{"compound": "NaBa2ReO6", "space_group": "I4/m", "system": "temperature: 300", "method": "Boltzmann equation in r2SCAN", "Tr(κ_L)/3 at 300 K from DFT (r2SCAN) and the Boltzmann transport equation [W/m-K]": 1.28, "smallest eigenvalue of the κ_L tensor at 300 K (r2SCAN-BTE) [W/m-K]": 1.20, "ratio of κ_L in the most conductive direction to that in the least conductive at 300 K (Boltzmann transport, r²SCAN)": 1.10, "mean relative phonon linewidth at 300 K (r2SCAN) [%]": 6.3, "r2SCAN coherence fraction κ_C/(κ_P + κ_C) at 300 K [%]": 24.4}
{"compound": "ordered ZnSe0.75S0.25", "space_group": "P-43m", "system": "temperature: 300", "method": "Boltzmann equation in r2SCAN+rVV10", "Tr(κ_L)/3 at 300 K from DFT (r2SCAN) and the Boltzmann transport equation [W/m-K]": 17.80, "smallest eigenvalue of the κ_L tensor at 300 K (r2SCAN-BTE) [W/m-K]": 17.80, "ratio of κ_L in the most conductive direction to that in the least conductive at 300 K (Boltzmann transport, r²SCAN)": 1.00, "average frequency-normalised phonon linewidth at 300 K (Boltzmann transport, r2SCAN) [%]": 1.30, "off-diagonal fraction κ_OD/κ_L at 300 K (BTE, r2SCAN) [%]": 2.00}
{"compound": "Cu2CdSnTe2S2", "space_group": "C2", "system": "temperature: 300", "method": "Boltzmann equation in r2SCAN", "Tr(κ_L)/3 at 300 K from DFT (r2SCAN) and the Boltzmann transport equation [W/m-K]": 3.98, "smallest eigenvalue of the κ_L tensor at 300 K (r2SCAN-BTE) [W/m-K]": 3.55, "ratio of κ_L in the most conductive direction to that in the least conductive at 300 K (Boltzmann transport, r²SCAN)": 1.19, "mean relative phonon linewidth at 300 K (r2SCAN) [%]": 2.2, "off-diagonal fraction κ_OD/κ_L at 300 K (BTE, r2SCAN) [%]": 1.68}
{"compound": "Ag2InAlSe4", "space_group": "I-4", "system": "temperature: 300", "method": "Boltzmann equation in r2SCAN", "Tr(κ_L)/3 at 300 K from DFT (r2SCAN) and the Boltzmann transport equation [W/m-K]": 0.66, "smallest eigenvalue of the κ_L tensor at 300 K (r2SCAN-BTE) [W/m-K]": 0.59, "ratio of κ_L in the most conductive direction to that in the least conductive at 300 K (Boltzmann transport, r²SCAN)": 1.19, "average frequency-normalised phonon linewidth at 300 K (Boltzmann transport, r2SCAN) [%]": 5.27, "off-diagonal fraction κ_OD/κ_L at 300 K (BTE, r2SCAN) [%]": 16.20}